Computed values

Task: estimate the LAK on r²SCAN geometries result for an O atom (bonded to 2 Ga and 1 Zn; 2.98 Å from the defect) at interstitial H (charge -1; as a hydroxyl; nearest metals Zn at 2.4 Å, Zn at 2.5 Å, Zn at 2.6 Å, In at 3.3 Å and Ga at 3.4 Å) in InGaZnO4 in a low-density amorphous state at 5.53 g/cm³ (remark: such values missed their lab check; a learned potential made the glass; it may ionize in a larger cell; metals trap two of the electrons, and in HSE06 such forms are almost never as stable as charge +1; includes a lasting rearrangement of the glass).
Answer: ¹⁷O C_Q 4.23 MHz